At the DFT (PBEsol) level, monoclinic RuNiSi2 in P21 ((001) in-plane biaxial strain of -3.6%, no out-of-plane cell relaxation) shows an average nearest-neighbour interatomic distance of 2.320 Å, a d_min(Ni–first shell) of 2.339 Å and a longest Ni bond length in the first coordination shell of 2.779 Å.

According to hybrid DFT (HSE06), rhombohedral VAlO3 in R32 has a magnetic moment per atom of 0.4 Bohr magnetons per atom.

According to DFT (PBE), LaRu3Pb2 in P6/mmm has a lattice parameter a of 5.886 Å, a c lattice constant of 4.297 Å, a theoretical density of 11.03 g/cm³ and an average nearest-neighbour interatomic distance of 2.849 Å.

At the HSE06@PBE level, trigonal GeBi3SbSe7 in P3m1 (remark: doubtful: the step to a band edge, which was taken from another method's bands, may not hold here) shows a calculated bandgap energy of 0.4 eV.